Calculated properties

Ti2VPt (Fm-3m) by PBEsol => magnetic moment 0.21 μ_B/atom
Pb₂TiMnO₆ (P4/mmm, #123) by PBE => magnetic moment 0.30 μ_B/atom
ErHf₂Zr (Pmm2, #25) by PBEsol => magnetic moment 0.64 μ_B/atom
spinel tricobalt tetraoxide by PBE (remark: not the ground state) => magnetic moment 0.43 μ_B/atom